Rh3Cu(100) [I4/mmm], 7.5 Å thin film
functional: HSE03
remark: doubtful: it includes the strain energy of another functional's geometry
surface formation energy: 2.23 J/m^2

CsCl-type NiAl, Hf_Al defect, with 12.5% hafnium
functional: DFT-r2SCAN
electronic density of states near the Fermi level (within about 0.4 eV): 0.474 states/eV per atom

Zr4SiC2P(11-20) [P-6m2], 8.4 Å thin film
functional: DFT-PBEsol
electronic density of states near the Fermi level (within about 0.2 eV): 0.351 states/eV per atom

Zr6In2N(111) [Fm-3m], 5.1 Å thin film
functional: DFT-HSE06
E_vac − EF: 4.24 eV

NpB12 [Fm-3m]
functional: HSE12s
electronic density of states near the Fermi level (within about 0.4 eV): 0.114 states/eV per atom
spin polarization around the Fermi energy: 15.69 %
highest spin magnetic moment among all atomic sites: 2.940 μ_B

VPt2S3Se3 [Cm], sheet, 1 layer
functional: r2SCAN+D3(BJ)
theoretical band-gap energy: 0.57 eV

BaMg2AgGa [I4mm], Rb_Ba defect, 1 in every 5 substituted
functional: DFT-r2SCAN
unit-cell parameter a: 4.809 Å
unit-cell edge length c: 11.40 Å
avg. dopant–NN distance (16 neighbors): 3.697 Å
ΔV/V (per-atom volumes): 0.427 %

Mo3VS4Se4 [Imm2], W substituting for Mo (next to 4 S and 2 Se), 1 in 6
functional: MACE-MPA-0 (machine-learned potential)
remark: doubtful: it includes the strain energy of another functional's geometry
energy of substitution: 0.25 eV

NbV6Mo2, (001) surface slab, thickness ≈ 9 Å, indices referred to the ordered cell, Ti substituted for the outermost V
functional: vdW-DF-cx
E_vac − EF: 2.73 eV

In5PAs4(010) [Imm2], 10.7 Å thin film
functional: DFT (LDA)
ionisation energy: 5.10 eV

Hf4C2SiGe [P-6m2]
functional: HSE03
electronic density of states near the Fermi level (within about 0.2 eV): 0.289 states/eV per atom

BeCdGe2P4 [I-4]
functional: DFT-r2SCAN
unit-cell parameter a: 5.443 Å
unit-cell edge length c: 10.74 Å

In2Ga2N3As [R3m], Zn_In defect (4-fold site), 1 in every 8 substituted
functional: DFT-r2SCAN
remark: doubtful
energy of substitution: 0.00 eV

MgRhSi2 [Cmcm], (010) surface, 8.9 Å film
functional: DFT-HSE06
E_vac − EF: 3.53 eV

BaAgSbSe3 [P21/m], (010) surface, 4.2 Å film
functional: DFT-HSE06
ionisation energy: 5.00 eV

NP-LaPdSn(001), 4.0 Å thin film
functional: r2SCAN+SOC
remark: doubtful: it includes the strain energy of another functional's geometry
surface formation energy: 1.10 J/m^2

CoCu5Al4 [C2/m], neutral Co-on-Cu antisite (next to 5 Al, 2 Co and 4 Cu), 30-atom cell
functional: DFT-PBEsol
electronic density of states near the Fermi level (within about 0.4 eV): 0.542 states/eV per atom
spin polarization around the Fermi energy: -26.46 %
total spin moment ms of the cell: 3.499 μ_B
highest spin magnetic moment among all atomic sites: 0.946 μ_B

Sr2MnAsO6 [I4/m]
functional: DFT-PBEsol
highest spin magnetic moment among all atomic sites: 3.229 μ_B

FeTeO3F(001) [P21/c], 6.2 Å thin film
functional: HSE12s
remark: not the ground state
highest spin magnetic moment among all atomic sites: 4.111 μ_B

1T'-WTe2 [P21/m]
functional: rVV10
cell volume per atom: 27.1 A^3/atom

Cu5GaAl2 [I4/mmm], (100) surface, 8.4 Å film
functional: DFT-HSE06
remark: doubtful
E_vac − EF: 4.64 eV

Fe4CoPd2Ni(110) [P4mm], 7.5 Å thin film
functional: DFT-PBEsol
mean nearest-neighbour distance: 2.446 Å
distance between the top and bottom atomic planes of the slab: 5.789 Å
minimum interatomic distance: 2.314 Å

ThOsSi3 [I4mm], Th_Os^{0} defect, 25 atoms/cell
functional: r2SCAN+D3(BJ)
electronic density of states near the Fermi level (within about 0.4 eV): 0.473 states/eV per atom

Mo3Pd2N [P4132], S_N defect, 1 in every 4 substituted
functional: DFT-r2SCAN
unit-cell parameter a: 6.903 Å
avg. dopant–NN distance (6 neighbors): 2.328 Å
ΔV/V (per-atom volumes): 3.540 %